We ran DFT (r2SCAN) on H at the (10$\bar{1}$3)[1$\bar{2}$10] symmetric tilt grain boundary in hcp Ru (at interstitial sites, 2.25 atoms nm⁻² of solute) and found that its closest H-Ru approach is 1.92 Å, its Bader charge on the hydrogen solute is -0.20 e and its solute-induced expansion normal to the boundary (relative to the clean boundary) is 0.02 Å.
We ran DFT (r2SCAN) on H trapped at a vacancy of Ti in RuTi [Pm-3m] (H next to 2 Ru and 2 Ti) and found that its d$_{min}$(H-Ru) is 1.81 Å, its d$_{min}$(H-Ti) is 2.30 Å and its d(H–V_Ti) with the vacancy at the nearest ideal Ti site is 1.24 Å.
When an interstitial hydrogen atom (H$_\text{i}$) in AlRu [Pm$\bar{3}$m, No. 221] (energetically preferred site, H with 2 Ru and 2 Al neighbors) is calculated with DFT (r2SCAN), the d$_{min}$(H-Ru) is 1.68 Å, the d$_{min}$(H-Al) is 1.83 Å and the d(H–nearest ideal Ru site) is 1.63 Å.